[PBEsol (partly with r²SCAN force constants) + T-matrix and Boltzmann transport] C (Fd-3m), Mo on C's site, charge +2, Mo relaxed off the site, no free-carrier scattering, 1e20 defects/cm³ (remark: the same calculation in r2SCAN missed its lab check on dopants that give free carriers; from a small supercell, whose images affect the defect strongly): mean phonon-defect scattering rate from the mass change alone (4 THz) = 3.6 ns⁻¹, mean phonon-defect scattering rate from the mass change alone (6 THz) = 45 ns⁻¹, mean phonon-defect scattering rate from the mass change alone (8 THz) = 660 ns⁻¹, mean phonon-defect scattering rate from the mass change alone (12 THz) = 130 ns⁻¹, mean phonon-defect scattering rate from the mass change alone (16 THz) = 63 ns⁻¹, mean phonon-defect scattering rate from the mass change alone (24 THz) = 79 ns⁻¹
[HSE06 (partly with r²SCAN force constants) + T-matrix and Boltzmann transport] wurtzite ZnO, substitutional Ba on the Zn site (Ba_Zn), neutral, defect concentration 1 × 10²⁰ cm⁻³ (remark: the same calculation in r2SCAN missed its lab check): mean phonon-defect scattering rate from the mass change alone (1.5 THz) = 1.6 ns⁻¹, mean phonon-defect scattering rate from the mass change alone (2 THz) = 9.0 ns⁻¹, mean phonon-defect scattering rate from the mass change alone (3 THz) = 36 ns⁻¹, mean phonon-defect scattering rate from the mass change alone (4 THz) = 23 ns⁻¹